First-principles data

We ran r2SCAN+U on Nb3VO5 [P-1] and found that its maximum magnetic moment on an individual atom is 2.12 μB, its spontaneous magnetization is 0.00 T and its energy of the lowest non-ferromagnetic order relative to the ferromagnetic state is -89 meV per magnetic atom. We ran Boltzmann equation in PET-MAD, on a structure that the potential relaxed and DFT didn't on rhombohedral Cu<sub>13</sub>Mg<sub>3</sub>Co<sub>4</sub>Pt<sub>3</sub>Rh<sub>3</sub>O<sub>26</sub> [R3, No. 146] (temperature: 300, grain: 50) and found that its direction-averaged κ<sub>L</sub> for 50 nm grains at room temperature from the phonon BTE with an MLIP is 4.44 W/m-K.